Q: What does PBEsol on HSE06 bands + SOC give for rocksalt magnesium oxide (+2% [001] uniaxial strain)?
A: The direction-averaged μe at 300 K is 275.1 cm²/(V s), the electron mobility μe in the loading direction at T = 300 K is 267.6 cm²/(V s) and the average electron mobility perpendicular to the stress at 300 K is 278.9 cm²/(V s).
When unstrained MgO (Fm-3m) is measured, the electron mobility is 10 cm²/(V s).

Task: estimate the DFT (PBEsol) result for MgZn7S7Se in P3m1 (same cell size and shape as CdZn7S7Se).
Answer: theoretical direct gap Eg,dir 1.594 eV

Task: estimate the SevenNet-0 (machine-learned potential) result for CsKBiF6 in P3m1 (remark: doubtful: the cell and its end members may not have kept one structure).
Answer: enthalpy of mixing ΔH_mix from the P-3m1 end members Cs2BiF6 and K2BiF6 10.21 meV/atom

Task: estimate the DFT (PBEsol) result for Y3AlIn2O9 in Cc.
Answer: ΔEf -2.9 eV/atom

Q: What does DFT (PBEsol) give for CaCdF4 in P4/mmm (SL with (m, n) = (1, 1))?
A: The direction-averaged lattice contribution to the thermal conductivity at 300 K is 3.665 W/m·K, the κL perpendicular to c at 300 K is 3.832 W/m·K, the κL,c(300 K) is 3.331 W/m·K and the mean κ_lat of the monoisotopic crystal at T = 300 K is 3.674 W/m·K.

Q: What does PET-OMat-S (machine-learned potential) give for Hf4Cr in I4/m?
A: The bulk modulus B0 is 99 GPa.

Q: What does r2SCAN meta-GGA give for ZnMg3SeTeS2 in Pmm2?
A: The average distance between S and its 4 nearest neighbours is 2.459 Å.

Q: What does HSE06 hybrid DFT give for Hf2GaN in P63/mmc?
A: The average DOS within approximately ±0.2 eV of the Fermi level is 0.255 states/eV per atom.

Q: What does WC give for SrSn2Ge2 in P-3m1?
A: The ΔEf is -0.3 eV/atom.

Task: estimate the DFT (PBEsol) result for MgZnSSe in Pmm2 (under 1 GPa).
Answer: theoretical energy band gap 2.0 eV

Q: What does BEEF-vdW give for Ta2VMoC4 in R3m?
A: The average DOS within approximately ±0.2 eV of the Fermi level is 0.443 states/eV per atom.

Q: What does DFT-LDA give for gallium monochloride (GaCl) in Cmcm (+1.6% [001] uniaxial strain) (remark: doubtful: it relaxed to a cell whose proportions differ from the given one's by over 8%; without LO-TO splitting)?
A: The ω_max(Γ) is 311 cm^-1.

Task: estimate the DFT-LDA result for TlAlS2 in I-4m2 (remark: doubtful: it includes the strain energy of another functional's geometry).
Answer: ΔEf -0.9 eV/atom

Q: What does r2SCAN meta-GGA give for B4PAsSb2 in I-42m (under biaxial strain of -1.5% in the (001) plane)?
A: The V/N is 15 Å3/atom.

Task: estimate the MS1 result for NaKTl2Br4 in Cmmm (remark: doubtful).
Answer: harmonic average of the effective mass of holes over crystal directions 0.395 m_e

Q: What does MS0 give for YScIn6 in P4/mmm?
A: The V/N is 24 Å3/atom.

Task: estimate the PET-OMat-S (machine-learned potential) result for BaSrPt2Ga2Sn4 in Amm2.
Answer: ΔEf -0.7 eV/atom

Task: estimate the OFR2 result for HfWO4 in Cmmm.
Answer: V/N 12 Å3/atom

Task: estimate the DFT (PBEsol) result for Ga2AlSb3 in P3m1.
Answer: theoretical direct gap Eg,dir 0.264 eV

Task: estimate the HISS+SOC result for AgIn3Sb2Te2 in P-4m2.
Answer: theoretical energy band gap 0.5 eV

Q: What does PET-OMat-S (machine-learned potential) give for Au7Rh in Fm-3m?
A: The ΔEf is 0.1 eV/atom.

Q: What does rVV10 give for HfZrS2Te2 in P-3m1?
A: The theoretical density is 6.074 g/cm^3, the mean nearest-neighbour (NN) spacing is 2.755 Å, the a is 3.827 Å, the unit cell dimension c is 12.70 Å and the avg. NN distance at the Zr site (6 neighbors) is 2.621 Å.

Q: What does MS0 give for Rb2KIrO6 in Fm-3m?
A: The theoretical direct gap Eg,dir is 0.644 eV.

Q: What does MACE-MPA-0 (machine-learned potential) give for Sn4S3Se in P4/mmm?
A: The ΔEf is -0.4 eV/atom.